RPBE//r²SCAN+rVV10 predicts that Ir(100) + 6.8 F/nm² (adsorbed on the bare surface) (1.18 nm^2 surface supercell) (remark: r2SCAN+rVV10 missed its lab check on level shifts) has a Φ of 5.89 eV and a ΔWF vs. unmodified surface of 0.49 eV.

binary-encounter-Bethe (BEB) theory on G0W0 levels//ωB97X-D3(BJ) gives gaseous CF3CH2I (name: 1,1,1-trifluoro-2-iodoethane) (remark: not checked against measurements) a 12 eV total electron ionisation (EI) cross-section of 0.659 Å², a 15 eV total electron ionisation (EI) cross-section of 1.81 Å², a 20 eV total electron ionisation (EI) cross-section of 4.04 Å², a 30 eV total electron ionisation (EI) cross-section of 7.75 Å², a 50 eV total electron ionisation (EI) cross-section of 11.1 Å² and a 70 eV total electron ionisation (EI) cross-section of 12.0 Å².

hybrid DFT (HSE06) predicts that a lanthanum atom occupying a carbon lattice site in 4H-silicon carbide in P6$_3$mc, #186 (4H, La on the C(h) site, relaxed off-center, q = +2, 1 unpaired electron) (remark: from a small supercell, whose images affect the defect strongly) has a minimum lanthanum–silicon separation within the combined coordination environment of La and its starting site of 2.58 Å, a La–Si stretching force constant for the nearest Si among the neighbors of La and of its initial site of 10.2 eV/Å², a distance r(La–C) to the 2 nearest C atoms adjacent to La or to its site before relaxation of 2.64 Å, a La–C bond-stretching force constant k (2 closest C among the neighbours of La and of its original site) of 2.6 eV/Å², a distance r(La–Si) for the 2nd to 3rd nearest of the Si atoms adjacent to La or to its site before relaxation of 2.66 Å and a longitudinal force constant between La and each of the 2nd to 3rd nearest Si atoms neighboring it or its starting site of 8.8 eV/Å².

r²SCAN ΔSCF on r²SCAN+rVV10 geometries predicts that a C atom (in C4H12N2Ti; bonded to 3 H and N; one of 4 alike) of the adsorbed product of the step O-H* + O-Ti(NMe2)3* → (O)2Ti(NMe2)2* + HNMe2 (earlier: Ti(NMe2)4 binds at O-H and loses NMe2 as HNMe2) on La$_2$O$_3$(0001) (hexagonal, hydroxylated, 10.0 OH/nm²) (adsorbate coverage of 0.83 per nm²) (remark: not checked against measurements; one of several forms of this termination; the surface is metastable, as it has a lower form; the product may have lower forms; a little less sure, as it converged slowly) has a C 1s core-level shift referenced to C with 3 H neighbours and one N neighbour in Ti(NMe2)4 vapour, averaged over 8 such atoms of -1.07 eV and a final-state (screening) part of the C 1s shift (relative to C bonded to 3 H and N in gaseous Ti(NMe2)4, a mean over 8 such atoms) of -0.74 eV.